Computed values

hafnium selenide (Hf5Se4) (No. 87), (110) facet, 14.6 Å thick film / HSE06 / computed E_gap: 0.00 eV
Ba6S5Te (C2/m), P substituting for Te, 1 in 4 / HSE06 / lattice parameter a: 7.979 Å / b-axis lattice constant: 13.81 Å / c lattice constant: 7.935 Å / ⟨d⟩ from the doped site to its 6 NNs: 3.291 Å / volume change per atom: -0.872 %
HfSnSe2Te2 (C2/m), (100) surface, 18.6 Å film / WC / DOS within ~0.2 eV of EF: 0.408 states/eV per atom
HfZrMoIr (F-43m), (110) surface, 11.5 Å film / LDA (remark: doubtful: it includes the strain energy of another functional's geometry) / surface energy: 2.60 J/m^2